Calculated properties

- ordered Mg0.75Zn0.25Cl2 (C2, No. 5): DFT (PBEsol) electron effective mass 0.48 electron masses
- Nb2MoRu9 (P-3m1): DFT-LDA density of states within about 0.4 eV of the Fermi level 1.016 states/eV per atom
- IrB2 (Pmmn, No. 59): MS2 (remark: doubtful: it includes the strain energy of another functional's geometry) formation energy 0.03 eV per atom
- MnRu2As (Fm-3m): HSE06 hybrid DFT (remark: without LO-TO splitting) highest zone-center phonon 277 cm⁻¹